Simulation summary

SiMe4 adsorbed on amorphous Si3N4 with 4.3 NH2 and 4.3 NH per nm², molecular adsorption, coverage 0.86 nm⁻² by r2SCAN+rVV10 (remark: one small patch, and a learned potential made the glass; the surface is metastable, as it has a lower form) → shortest nonbonded H···Si distance between adsorbate H and surface Si 3.03 Å
C₂H₆ on bare CoSi₂(111) terminated by a Si-Co-Si trilayer, molecular adsorption, coverage 0.91 nm⁻² by r2SCAN+rVV10 → shortest nonbonded H···Si distance between adsorbate H and surface Si 3.16 Å, largest-magnitude change in C-H bond length on adsorption (signed) 0.003 Å, largest change in C-C bond length on adsorption 0.000 Å
SiH₄/Si(111)-(2×2) adatom/rest-atom reconstruction (bare), molecular adsorption, coverage 0.65 nm⁻² by r2SCAN+rVV10 → shortest nonbonded H···Si distance between adsorbate H and surface Si 2.92 Å, largest-magnitude change in Si-H bond length on adsorption (signed) 0.007 Å